Simulation summary

[MS2] MgNiO6Sn2 [R3, #146], spins ferromagnetic: largest local magnetic moment (spin contribution) = 1.699 μ_B
[HSE06] MgMn2O5Sn2 [Cm, #8] (remark: not the ground state): largest local magnetic moment (spin contribution) = 4.184 μ_B
[r2SCAN] Al2Co3Se6 [R3, #146]: largest local magnetic moment (spin contribution) = 2.482 μ_B
[r²SCAN+rVV10] F5FrMnRb [Pmmm, #47]: largest local magnetic moment (spin contribution) = 3.405 μ_B
[HSE06] Br6CoPt [C2/m, #12], spins alternating (110) planes: largest local magnetic moment (spin contribution) = 2.667 μ_B
[r2SCAN] AgCrI6Rb2 [P-3m1, #164], spins alternating (10-11) planes: largest local magnetic moment (spin contribution) = 3.233 μ_B, E − E(FM start) = -4.73 meV per Cr atom
[LDA] IrMn2O4 [Imma, #74], Imma order with 46% unlike pairs (remark: not the ground state): largest local magnetic moment (spin contribution) = 4.315 μ_B
[PBEsol] F6MgV [C2/m, #12], C2/m order with 56% unlike pairs: largest local magnetic moment (spin contribution) = 0.902 μ_B, energy relative to the C2/m ordering with 100% unlike pairs = 73.53 meV per atom
[HSE06] SrOsF6 [R-3m], on the lattice of BaOsF6: largest local magnetic moment (spin contribution) = 1.252 μ_B
[r2SCAN] VO2 (vanadium(IV) oxide) [Pbcn, #60] (remark: doubtful: two programs disagree under PBEsol): largest local magnetic moment (spin contribution) = 1.141 μ_B
[PBEsol] K2RuCl6 (dipotassium hexachlororuthenate) [P-3m1, #164] (remark: doubtful: two programs disagree under PBEsol): largest local magnetic moment (spin contribution) = 1.351 μ_B
[HSE06] AlCo4W [F-43m, #216] (remark: doubtful): largest local magnetic moment (spin contribution) = 1.961 μ_B
[rev-vdW-DF2] Cl4MoOTl [C2, #5], +3% uniaxial strain along [001]: largest local magnetic moment (spin contribution) = 0.773 μ_B, E(ε) − E(0) = 1.695 meV per atom, uniaxial stress (tension positive) = 0.842 GPa
[HSE06] Mo2Se2Te4V [P3m1, #156], +1% biaxial strain in the (0001) plane: largest local magnetic moment (spin contribution) = 1.427 μ_B
[HSE06] Br6Ni2Zn [P-31m, #162]: largest local magnetic moment (spin contribution) = 1.629 μ_B
[TASK] GdNbO4 (gadolinium orthoniobate) [C2/c, #15]: largest local magnetic moment (spin contribution) = 6.749 μ_B